[vdW-DF2] Ta(NtBu)(NEt2)3 adsorbed on bare TiN(111), ending in Ti, molecularly adsorbed at 0.68 per nm² (remark: at best metastable, as a reacted form is lower in r2SCAN+rVV10): shortest bond from adsorbate Ta to surface Ti = 2.98 Å